DFT (PBEsol) predicts that a ZrOs2(10-10) slab in P63/mmc (13.4 Å thin film) has a density of electronic states g(E) within roughly 0.2 eV on either side of the Fermi level of 1.134 states/eV per atom.
r2SCAN+rVV10 gives ordered Sn0.25Ge0.75 in R3m a density of electronic states g(E) within roughly 0.2 eV on either side of the Fermi level of 0.037 states/eV per atom.